First-principles data

[GGA-PBEsol] Mg3Nb6O11 (P-3m1, #164), magnesium-site scandium (4-fold site), 1 in every 6 substituted: ΔE_sub = -1.05 eV